Calculated properties

| crystal | system | functional | remark | molecular adsorption energy (negative if bound) [eV] |
|---|---|---|---|---|
| amorphous SiO2 with 4.1 OH per nm² | (2,4-dimethylpentadienyl)(ethylcyclopentadienyl)ruthenium adsorbed on a full inhibitor layer of butylphosphonic acid (bound by BuPO3H2 + OH* → PC4H10O3* + H2O; 3.4 per nm²), 1.45 nm² cell | r²SCAN+rVV10 | not checked against measurements; one patch of a glass that a learned potential made; the slab has a lower form | -0.88 |
| bare Mo(110) slab | HfCl4 adsorbed on a full inhibitor layer of acetic acid (bound by AcOH → C2H3O* + O* + ½ H2; 3.9 per nm²), 1.54 nm² cell | rev-vdW-DF2//r²SCAN+rVV10 | not checked against measurements | -1.43 |
| bare W(110) slab | MoCl5 adsorbed on a full inhibitor layer of diethyl sulfide (bound by Et2S → C2H5S* + C2H5*; 2.7 per nm²), 1.48 nm² cell | optB88-vdW//r²SCAN+rVV10 | not checked against measurements; the inhibitors move aside, over an unknown barrier | -3.55 |
| amorphous Si3N4 surface with 4.3 NH2 nm⁻² and 4.3 NH nm⁻² | H2 adsorbed on a full inhibitor layer of acetylacetone (enol) (bound by Hacac + NH2* → C5H7O2* + NH3; 3.4 per nm²), 1.16 nm² cell | optB88-vdW//r²SCAN+rVV10 | r2SCAN+rVV10 missed its lab check on layers' densities and losses; one patch of a glass that a learned potential made; the slab has a lower form | -0.11 |